First-principles data

| Crystal | Space group | Functional | Result |
|---|---|---|---|
| MgCo2TiO6 | R3 | r2SCAN+U | bulk modulus B_0 225 GPa |
| SiCH3 | P-3, #147 | HSE06 hybrid DFT | calculated band gap 2.26 eV |